With PET-MAD-S 1.6 (machine-learned potential), we obtain for orthorhombic ordered In₀.₅Ga₀.₅Te in #23 a softest optical mode frequency at q = 0 (negative if unstable) of -47.67 cm^-1.

With DFT (PBE), we obtain for orthorhombic Ga₂AlPAs₂ in #44 (remark: without LO-TO splitting) an ω_max(Γ) of 403 cm^-1.